| Formula | Symmetry | Functional | Remark | Result |
|---|---|---|---|---|
| K5CuSbAs | R3m | PET-MAD-S 1.6 (machine-learned potential) | - | average volume per atom 33 Å³/atom |
| TiCu5 | F-43m | EAM (force field) | - | VRH shear modulus G 48.09 GPa; Young's modulus (Voigt–Reuss–Hill average) 125.4 GPa; second-order elastic constant C11 155.4 GPa; second-order elastic constant C12 82.25 GPa; second-order elastic constant C44 57.77 GPa; ν (Hill average) 0.304 |
| LuWN3 | R3c | MVS | doubtful | direction-averaged hole mass mh (harmonic mean) 0.983 m0 |
| AgZnGe | F-43m | AM05 | - | lowest ω_opt(Γ) (< 0 if imaginary) 123.5 cm⁻¹ |